Calculations on the band of the rock of CH2 bonded to C and Si (mixed with the antisymmetric Si-O stretch of O bonded to C and Si; the higher in wavenumber of 2 such; one mode per cell) at the reacting site after the step O-H* + Si(nPr)(OMe)3 → O-Si(nPr)(OMe)2* + MeOH on α-cristobalite SiO₂(101) slab bearing 4.9 single silanols (≡Si-OH) per square nanometer of surface (slab model with a cell area of 1.6 nm²) with PBEsol (remark: such values missed their lab check in r2SCAN+rVV10; the product may have lower forms) yield a harmonic frequency ω of 795 1/cm.
With r2SCAN+rVV10, we obtain for a gain peak (mostly the antisymmetric C-H stretch of CH3 bonded to N) in the infrared difference spectrum (after less before, reacting groups only, field normal to the surface, 20 cm-1 line width) of the step O-H* + Hf(NEtMe)4 → O-Hf(NEtMe)3* + HNEtMe on Si(100)-(2×1):H,OH (one of each per dimer, OH at the same end of every dimer in a row) (slab model with a cell area of 1.2 nm²) (remark: the product may have lower forms) a harmonic frequency ω of 2996 1/cm.
With HSE06 at r2SCAN's lattice, we obtain for Al at the Hf position adjacent to Si at the Hf position in monoclinic HfO₂ (charge -1, C1 symmetry, local vibrational mode: the highest of 3) (remark: its lab check passed, but had no case like this) a harmonic frequency ω of 907 1/cm.
With rev-vdW-DF2, we obtain for the band of the Hf-O stretch of O bonded to C and Hf (mixed with the torsion of NH2 bonded to Si; one mode per cell) at the reacting site after the step N-H* + Hf(MeCp)2Me(OMe) → N-Hf(MeCp)2(OMe)* + CH4 on β-Si3N4(0001) with 6.0 NH2 and 6.0 NH per nm² (1.5 nm² cell) (remark: such values missed their lab check in r2SCAN+rVV10; the product may have lower forms; less sure, as it couples to atoms that were held) a harmonic frequency ω of 441 1/cm.